Calculated properties

Compound & Space group & System & Theory & Remark & ⟨ε$_⊥$⟩ [%] \\
\hline
TeO$_3$ & R-3c & -2.4% [0001] uniaxial strain & HSE06 hybrid DFT & - & 1.086 \\
K2NiF4-type Ca$_2$GeO$_4$ & - & +1.5% [110] uniaxial strain & HSE06 hybrid DFT & - & -0.316 \\
tetragonal perovskite KMnF$_3$ & I4/mcm & -1.5% [001] uniaxial strain & DFT (PBEsol) & not the ground state & 0.548 \\
Ni3Au2Zn3 & P-4m2 & +0.75% uniaxial strain along [001] & r2SCAN meta-GGA & - & -0.301 \\
Hf3TiSe5Te3 & P3m1 & +1.6% uniaxial strain along [1-100] & r²SCAN+D3(BJ) & - & -0.297 \\
FeCo$_4$In$_5$ & P4/mmm & -0.8% [110] uniaxial strain & DFT (PBEsol) & - & 0.274 \\
Y$_3$ScO$_6$ & R3 & +0.8% [0001] uniaxial strain & HSE06 hybrid DFT & - & -0.180 \\
Y$_2$Co$_4$Si$_3$P & P4mm & -2% [110] uniaxial strain & r2SCAN meta-GGA & - & 0.492 \\
InGaS$_3$ & P6$_1$ & -4.5% [0001] uniaxial strain & HSE06 hybrid DFT & - & 1.407 \\
Ti2Co5NiAl4 & I4/mmm & +1% uniaxial strain along [001] & r2SCAN meta-GGA & - & -0.383 \\
TaNbCN & R-3m & +2.4% [0001] uniaxial strain & r2SCAN meta-GGA & - & -0.621 \\
perovskite LaNiO$_3$ & R-3c & -1.2% [1-100] uniaxial strain & r2SCAN meta-GGA & doubtful: the cells may differ in a second way, such as a distortion that only some of them made, so their differences needn't come from the stated change & 0.545 \\
Zr$_3$O & R-3c & +0.75% [11-20] uniaxial strain & r2SCAN meta-GGA & - & -0.244 \\
Ga$_3$PAsSb & P3m1 & +1% [0001] uniaxial strain & r2SCAN meta-GGA & - & -0.181 \\
NbVO5 & P4/nmm & +2% uniaxial strain along [001] & r2SCAN meta-GGA & - & -0.355 \\
SiC & P3m1 & -1% [1-100] uniaxial strain & HSE06 hybrid DFT & - & 0.148 \\
Ti$_3$RuZn$_2$ & P4/mmm & +3% [001] uniaxial strain & r2SCAN meta-GGA & - & -0.962 \\
Ni3In4Sn & P4mm & +0.75% uniaxial strain along [110] & r2SCAN meta-GGA & - & -0.304 \\
RbSmO2 & R-3m & -0.75% uniaxial strain along [0001] & DFT (PBEsol) & - & 0.134 \\
ZrPo & P6$_3$/mmc & +0.5% [1-100] uniaxial strain & r2SCAN meta-GGA & - & -0.157 \\
Fe$_2$PtAl$_3$ & P4/mmm & +2% [100] uniaxial strain & r2SCAN meta-GGA & doubtful: the k-mesh, or the interpolation on it, may be too coarse & -0.861 \\
S & P3$_2$21 & +1% [0001] uniaxial strain & HSE06+D3 & - & -0.207 \\
La$_4$Cu$_4$O$_4$SSe$_3$ & P4mm & +1.6% [110] uniaxial strain & r2SCAN meta-GGA & - & -0.475 \\
MgCd$_4$S$_3$Te$_2$ & R3m & -3% [0001] uniaxial strain & HSE06 hybrid DFT & - & 0.902 \\
NaGeBiTe$_3$ & P3m1 & +2% [0001] uniaxial strain & HSE06 hybrid DFT & - & -0.433 \\
Al$_2$LuO$_6$Y & #164 & +2% uniaxial strain along [1-100] & r2SCAN meta-GGA & - & -0.622 \\
Mn$_2$RuAuSb$_2$ & P-4m2 & +2% [110] uniaxial strain & DFT (PBEsol) & - & -0.827 \\
Ba$_3$SrMg$_4$ & P4/mmm & -1.5% [001] uniaxial strain & r2SCAN meta-GGA & - & 0.452 \\
CdZnGe2As4 & I-4 & -0.8% uniaxial strain along [001] & HSE06 hybrid DFT & - & 0.265 \\
V$_2$Ta$_3$Nb$_2$C$_7$ & R3m & +0.8% [0001] uniaxial strain & r2SCAN meta-GGA & - & -0.204 \\
CoNb$_6$ & I4/mmm & +0.75% [001] uniaxial strain & r2SCAN meta-GGA & - & -0.229 \\
anti-CdI2-type Ti$_2$O & - & -2% [1-100] uniaxial strain & r2SCAN meta-GGA & - & 0.506 \\